Simulation summary

crystal & space group & method & result \\
\hline
BiCrTeO6 & P-31c & r2SCAN+U & average volume of bismuth atoms by Bader partitioning 17.8 Å3; average volume of chromium atoms by Bader partitioning 7.7 Å3; average volume of tellurium atoms by Bader partitioning 8.6 Å3; average volume of oxygen atoms by Bader partitioning 13.6 Å3 \\
La$_3$Ir$_4$Sn$_{13}$ & Pm-3n, No. 223 & r2SCAN & average volume of lanthanum atoms by Bader partitioning 22.2 Å3; average volume of iridium atoms by Bader partitioning 23.8 Å3; average volume of tin atoms by Bader partitioning 24.0 Å3 \\
LuKCs2F6 & I4/m & r2SCAN & average volume of cesium atoms by Bader partitioning 36.0 Å3; average volume of potassium atoms by Bader partitioning 18.2 Å3; average volume of lutetium atoms by Bader partitioning 11.6 Å3; average volume of fluorine atoms by Bader partitioning 17.2 Å3 \\
Ba$_4$InIrO$_8$ & Cmmm, No. 65 & r2SCAN & average volume of barium atoms by Bader partitioning 23.8 Å3; average volume of indium atoms by Bader partitioning 11.0 Å3; average volume of iridium atoms by Bader partitioning 11.0 Å3; average volume of oxygen atoms by Bader partitioning 14.0 Å3 \\
Rb$_3$Au$_2$TlSb$_2$ & Pm, No. 6 & r2SCAN+rVV10 & average volume of rubidium atoms by Bader partitioning 29.2 Å3; average volume of gold atoms by Bader partitioning 33.3 Å3; average volume of thallium atoms by Bader partitioning 36.8 Å3; average volume of antimony atoms by Bader partitioning 42.5 Å3 \\
Cu$_3$Zn$_2$Si & P6$_3$/mmc, No. 194 & r2SCAN & average volume of copper atoms by Bader partitioning 12.4 Å3; average volume of zinc atoms by Bader partitioning 12.7 Å3; average volume of silicon atoms by Bader partitioning 14.1 Å3 \\
YAu$_2$Ga$_2$ & I4/mmm, No. 139 & r2SCAN & average volume of yttrium atoms by Bader partitioning 16.9 Å3; average volume of gold atoms by Bader partitioning 23.9 Å3; average volume of gallium atoms by Bader partitioning 16.6 Å3 \\
Ru2O5 & C2/c & r2SCAN & average volume of ruthenium atoms by Bader partitioning 9.8 Å3; average volume of oxygen atoms by Bader partitioning 10.9 Å3 \\
YAuZn$_{11}$ & C2/m, No. 12 & r2SCAN & average volume of yttrium atoms by Bader partitioning 16.2 Å3; average volume of gold atoms by Bader partitioning 21.4 Å3; average volume of zinc atoms by Bader partitioning 14.9 Å3 \\
CaRh3Si2 & P6/mmm & r2SCAN & average volume of calcium atoms by Bader partitioning 13.3 Å3; average volume of rhodium atoms by Bader partitioning 19.8 Å3; average volume of silicon atoms by Bader partitioning 11.9 Å3 \\
La$_{10}$In$_3$Sb$_3$ & P-62m, No. 189 & r2SCAN & average volume of lanthanum atoms by Bader partitioning 29.3 Å3; average volume of indium atoms by Bader partitioning 43.2 Å3; average volume of antimony atoms by Bader partitioning 41.7 Å3 \\
Y$_2$ScCu$_3$Ga$_4$ & P-4m2, No. 115 & r2SCAN & average volume of yttrium atoms by Bader partitioning 16.3 Å3; average volume of scandium atoms by Bader partitioning 12.0 Å3; average volume of copper atoms by Bader partitioning 18.2 Å3; average volume of gallium atoms by Bader partitioning 20.6 Å3 \\
Rb3UF7 & Cm & r2SCAN+U & average volume of rubidium atoms by Bader partitioning 26.2 Å3; average volume of uranium atoms by Bader partitioning 17.0 Å3; average volume of fluorine atoms by Bader partitioning 17.3 Å3 \\
Ti$_6$NbNi$_5$ & Cmmm, No. 65 & r2SCAN & average volume of titanium atoms by Bader partitioning 10.4 Å3; average volume of niobium atoms by Bader partitioning 19.4 Å3; average volume of nickel atoms by Bader partitioning 17.0 Å3 \\
Rb$_2$NaVOF$_5$ & I4mm, No. 107 & r2SCAN+U & average volume of rubidium atoms by Bader partitioning 23.2 Å3; average volume of sodium atoms by Bader partitioning 8.0 Å3; average volume of vanadium atoms by Bader partitioning 6.9 Å3; average volume of oxygen atoms by Bader partitioning 15.4 Å3; average volume of fluorine atoms by Bader partitioning 14.5 Å3 \\
ordered Mg$_{1.5}$Zn$_{4.5}$Cu & Immm, No. 71 & r2SCAN & average volume of magnesium atoms by Bader partitioning 6.3 Å3; average volume of copper atoms by Bader partitioning 16.1 Å3; average volume of zinc atoms by Bader partitioning 18.1 Å3 \\
K$_2$CrHf$_2$S$_6$ & C2/m, No. 12 & r2SCAN & average volume of potassium atoms by Bader partitioning 21.4 Å3; average volume of chromium atoms by Bader partitioning 11.5 Å3; average volume of hafnium atoms by Bader partitioning 12.2 Å3; average volume of sulfur atoms by Bader partitioning 29.9 Å3 \\
AuSb & Fm-3m & r2SCAN & average volume of gold atoms by Bader partitioning 23.8 Å3; average volume of antimony atoms by Bader partitioning 22.5 Å3 \\
potassium tetrafluoroaluminate (KAlF$_4$) & P4/mbm, No. 127 & r2SCAN & average volume of potassium atoms by Bader partitioning 19.5 Å3; average volume of aluminum atoms by Bader partitioning 3.0 Å3; average volume of fluorine atoms by Bader partitioning 13.8 Å3 \\
Sc$_2$CoZn$_{16}$ & R3m, No. 160 & r2SCAN & average volume of scandium atoms by Bader partitioning 12.8 Å3; average volume of cobalt atoms by Bader partitioning 14.4 Å3; average volume of zinc atoms by Bader partitioning 15.0 Å3 \\
Pd12PtCu6 & R-3 & r2SCAN & average volume of palladium atoms by Bader partitioning 15.1 Å3; average volume of platinum atoms by Bader partitioning 16.5 Å3; average volume of copper atoms by Bader partitioning 11.3 Å3 \\
PdAu$_8$Sn$_2$ & Immm, No. 71 & r2SCAN & average volume of palladium atoms by Bader partitioning 15.6 Å3; average volume of gold atoms by Bader partitioning 19.5 Å3; average volume of tin atoms by Bader partitioning 19.1 Å3 \\
C13H23ClO & P21 & r2SCAN+rVV10 & average volume of carbon atoms by Bader partitioning 7.7 Å3; average volume of hydrogen atoms by Bader partitioning 6.6 Å3; average volume of oxygen atoms by Bader partitioning 15.2 Å3; average volume of chlorine atoms by Bader partitioning 29.0 Å3 \\
Ba3GeO4 & Pmn21 & r2SCAN & average volume of barium atoms by Bader partitioning 24.9 Å3; average volume of germanium atoms by Bader partitioning 21.9 Å3; average volume of oxygen atoms by Bader partitioning 16.7 Å3 \\